DFT results

We ran phonons alone in r2SCAN, at 300 K on ZrBe$_{4}$C$_{3}$ (R-3m, #166) (spin-orbit: if heavy) and found that its intrinsic (phonon-limited) resistivity ρ at 300 K is 31.70 μΩ cm and its electron MFP at 300 K (r²SCAN, incl. SOC correction if any) is 17.3 nm.

We ran phonons alone in PBEsol, with the spins held in order, at 300 K on CoNi$_{8}$ (I4/mmm, #139) and found that its intrinsic (phonon-limited) resistivity ρ at 300 K is 1.87 μΩ cm and its phonon-limited electron mean free path at 300 K is 71.1 nm.